Compound	Symmetry	System	Functional	Result
monoclinic CdGeAs2N4	P21	-	r2SCAN+rVV10	net magnetic moment μ 0.00 μ_B/atom
tetragonal Zr2AgH3	P4/nmm	-	DFT-r2SCAN	net magnetic moment μ 0.00 μ_B/atom
TaPt	Pmma	(100) surface	DFT-r2SCAN	work function φ 4.91 eV
tetragonal In2GaAlP4	I-4	-	r2SCAN+rVV10	net magnetic moment μ 0.00 μ_B/atom
monoclinic Li10Sr5Ge4SiO20	C2	-	DFT-r2SCAN	calculated E_gap 4.79 eV
orthorhombic Ca3IrN (130) surface	Cmcm	-	DFT-r2SCAN	surface energy per unit area 0.66 J/m^2
hexagonal Mo2Tc2C3	P63/mmc	-	DFT-PBEsol	ΔE_f -0.15 eV atom⁻¹
rhombohedral ordered ZnSe0.75S0.25	R3m	-	DFT-HSE06	calculated E_g^dir 2.48 eV